TaNi12In3 (P4/mmm)
functional: r2SCAN meta-GGA
D(EF) with spin-orbit interaction: 0.54 per eV per atom

Zr2Ir2In (P4/mbm)
functional: r2SCAN meta-GGA
4d-projected local density of states at the Fermi level per eV per zirconium atom: 0.59
5d-projected local density of states at the Fermi level per eV per iridium atom: 0.29
5s-projected local density of states at the Fermi level per eV per indium atom: 0.038
5p-projected local density of states at the Fermi level per eV per indium atom: 0.40

Ca3Pt5Zn6 (Pmmn)
functional: r2SCAN meta-GGA
formation energy per atom: -0.76 eV per atom

Na6IrO6 (R-3)
functional: r2SCAN meta-GGA
electron DOS effective mass: 9.0 m_0
effective DOS Nc (T = 300 K): 6.7e+20 cm^-3
energy separation to the next conduction band of the same spin: 0.06 eV
effective mass of a hole (m*h): 7.2 m_0
hole DOS effective mass: 13 m_0
effective density of states in the valence band at 300 K: 1.1e+21 cm^-3